| formula | space group | system | theory | a [Å] | ⟨d⟩ from the doped site to its 6 NNs [Å] | change in cell volume per atom [%] |
|---|---|---|---|---|---|---|
| cubic DyFe4Cu3O12 | Im-3, no. 204 | Re substituting for Fe, 1 in every 8 substituted | PBEsol | 7.150 | 1.914 | 2.683 |